{"compound": "Bi3Sb2ScSe9", "space_group": "P3m1", "method": "vdW-DF-C09", "remark": "doubtful: it includes the strain energy of another functional's geometry", "formation energy [eV/atom]": -0.57}
{"compound": "yttrium tantalate", "space_group": "Cmc21", "system": "uniaxially strained by +3% along [001], zero transverse strain", "method": "PET-MAD-S 1.6+D3(BJ) (machine-learned potential)", "energy relative to the unstrained cell [meV/atom]": 8.512, "uniaxial stress, positive in tension [GPa]": 6.977}
{"compound": "Al5H9", "space_group": "I4mm", "method": "rev-vdW-DF2", "formation energy [eV/atom]": 0.21}
{"compound": "Ta-Pd compound TaPd", "space_group": "P4/nmm", "method": "DFT (LDA)", "computed band gap [eV]": 0.00}